Simulation summary

| Compound | Space group | System | Functional | Remark | Surface energy [J/m2] |
|---|---|---|---|---|---|
| Sc₃Ni₃Ga (001) surface | No. 63 | spin polarisation off | DFT-r2SCAN | - | 1.65 |
| In2BiSe | P-3m1 | (10-12) surface | r2SCAN+rVV10 | - | 0.47 |
| monoclinic silver(II) oxide (101̄) surface | - | - | DFT-r2SCAN | - | 1.03 |
| SnGe3Te4 | Pm-3m | (310) surface | r2SCAN+rVV10 | perhaps lowered by a distortion | 0.35 |
| Ni₁₀ZnP₃ (0001) surface | No. 164 | spin polarisation off | DFT-r2SCAN | - | 1.71 |
| Zr₂MnFe₃ (202̄1) surface | No. 194 | - | DFT-r2SCAN | - | 2.24 |
| HfVGe (112) surface | No. 139 | - | DFT-PBEsol | - | 2.15 |
| YMnAl (031) surface | No. 74 | - | DFT-r2SCAN | - | 1.46 |
| Mg₂CdTe₃ (133̄) surface | No. 9 | - | DFT-r2SCAN | - | 0.35 |
| Ba₂Sr(CO₃)₃ (101̄0) surface | No. 186 | - | DFT-r2SCAN | - | 0.63 |
| Li2CaSiO4 | I-42m | (001) surface | r2SCAN+rVV10 | may be polar | 2.37 |
| Fe8Al | I4/mmm | (310) surface | DFT-r2SCAN | - | 2.38 |